Computed values

amorphous HfO2 with 6.7 OH per 100 Å² of surface, reaction O-[C6H12BO2]* + Hf(NMe2)4 → O-Hf(NMe2)3* + [C6H12BO2]NMe2 (Hf(NMe2)4 = tetrakis(dimethylamido)hafnium) at a full inhibitor layer of pinacolborane (bound by HBpin + H* → BC6H12O2* + H2; 3.3 per nm²), less one molecule per cell,, 1.19 nm² of surface per supercell
functional: r²SCAN+rVV10
remark: not checked against measurements; from a constrained structure, not a true saddle; one patch of a glass that a learned potential made; the true top may be higher
transition-state energy (relative to the separated reactants): 0.36 eV
activation barrier (from the adsorbed state): 1.28 eV

bare W(110) surface, reaction [C4H9S]* + W(CO)6 → [C4H9S]W(CO)5* + CO at a full inhibitor layer of butanethiol (bound by BuSH → C4H9S* + ½ H2; 6.1 per nm²), 1.48 nm² of surface per supercell
functional: r²SCAN+rVV10
remark: not checked against measurements; a higher saddle may lie on the way; from a constrained structure, not a true saddle; the true top may be higher
transition-state energy (relative to the separated reactants): 2.54 eV
activation barrier (from the adsorbed state): 2.86 eV